Calculated properties

K2MoO3S (20-1) [C2/m], terminated by K over KOS, from the bulk band edges; HSE06; ionisation energy 5.3 eV
chalcopyrite BeSiAs2 [I-42d], (001) surface, ending in half a plane of As over BeSi, from the bulk band edges; HSE06; ionisation energy 5.8 eV
ordered Sr0.5Ca1.5Sn (010) [Pmc21], terminated by Sr over Sn, from the bulk band edges; HSE06; ionisation energy 2.5 eV
BaLaBi2S6 [P21/c], (010) surface, ending in 2 S over LaBi, from the bulk band edges; HSE06; ionisation energy 5.3 eV
SrV(BO3)2 [P-1], (100) surface, ending in half a plane of O over B, O, half a plane of O and SrV, from the bulk band edges; HSE06; ionisation energy 7.2 eV
MnFeO(BO3) [Pnma], (210) surface, ending in 3 O over O, from the bulk band edges; r2SCAN+U; ionisation energy 5.0 eV
BaAgAsS3 (11-1) [C2/m], terminated by a half layer of S over As, from the bulk band edges; HSE06; ionisation energy 6.6 eV
Li2SnSe3 (11-1) [Cc], terminated by Sn over Li, from the bulk band edges; r2SCAN+rVV10; ionisation energy 6.1 eV
Ca2RhNbO6 (001) [P21/c], terminated by Ca2O2 over 2 O, from the bulk band edges; HSE06; ionisation energy 4.3 eV
Zn3Se2S (010) [Cc], terminated by Zn2SeS over Zn2SeS, from the bulk band edges; r²SCAN; ionisation energy 6.0 eV
Cu2SiSe3 (110) [Cmc21], terminated by CuSiSe2 over Cu2Se2, from the bulk band edges; HSE06; ionisation energy 5.6 eV
SrCu2SiS4 (001) [I-42m], terminated by a half layer of Cu over 2 S, from the bulk band edges; r²SCAN; ionisation energy 5.1 eV
Ca3GeO (001) [Pnma], terminated by 2 Ca over Ca, from the bulk band edges; r²SCAN (remark: The ionisation energy lies outside the usual range, so it may be wrong); ionisation energy 1.8 eV
CsMnHP3O10 [C2], (100) surface, ending in half a plane of O over P, O, half a plane of O and O, from the bulk band edges; HSE06; ionisation energy 9.5 eV
SeS [P1], (001) surface, ending in half a plane of Se over S, S, Se and Se, from the bulk band edges; HSE06; ionisation energy 5.6 eV
C12H8Hg2I4N6 (100) [P-1], terminated by I over H, CH, CH, C, N and Hg, from the bulk band edges; r2SCAN+rVV10; ionisation energy 6.4 eV